First-principles data

scalar-relativistic CCSD(T) gives the Li–Te pair (neutral atoms, isolated) (lowest electronic state found, relative to the separate atoms) (remark: not checked against measurements) an E_int at R = 1.4 Å of 7.531 eV, an E_int at R = 1.5 Å of 4.711 eV, an E_int at R = 1.6 Å of 2.648 eV, an E_int at R = 1.8 Å of 0.090 eV and an E_int at R = 2 Å of -1.492 eV.

scalar-relativistic r2SCAN gives the H–Cu pair (neutral atoms, isolated) (lowest electronic state found, relative to the separate atoms) (remark: not checked against measurements) an E_int at R = 0.05 Å of 5742.3 eV, an E_int at R = 0.07 Å of 3616.4 eV, an E_int at R = 0.1 Å of 2130.3 eV, an E_int at R = 0.125 Å of 1496.4 eV, an E_int at R = 0.15 Å of 1101.9 eV and an E_int at R = 0.2 Å of 644.9 eV.

scalar-relativistic r2SCAN predicts that the Ne–Ag pair (neutral atoms, isolated) (lowest electronic state found, relative to the separate atoms) (remark: not checked against measurements) has an E_int at R = 1.8 Å of 2.296 eV, an E_int at R = 2 Å of 1.013 eV, an E_int at R = 2.2 Å of 0.456 eV, an E_int at R = 2.4 Å of 0.206 eV, an E_int at R = 2.6 Å of 0.090 eV and an E_int at R = 2.8 Å of 0.035 eV.

scalar-relativistic ωB97M-V gives an isolated pair of neutral Ar and Nb atoms (lowest electronic state found, relative to the separate atoms) (remark: not checked against measurements) an E_int at R = 0.25 Å of 7998.0 eV, an E_int at R = 0.3 Å of 5267.7 eV, an E_int at R = 0.35 Å of 3676.6 eV, an E_int at R = 0.4 Å of 2582.0 eV, an E_int at R = 0.45 Å of 1837.2 eV and an E_int at R = 0.5 Å of 1348.7 eV.